Calculated properties

* HfTi2CN (Imm2, orthorhombic): GGA-PBEsol density of states within about 0.4 eV of the Fermi level 0.428 states/eV per atom, highest zone-centre vibration of the computed cell 660.0 cm⁻¹, energy of mixing from HfTi2N2 and HfTi2C2 in the Immm structure -23.49 meV/atom
* CdAgCu (I4mm, tetragonal): GGA-PBEsol bulk modulus 112 GPa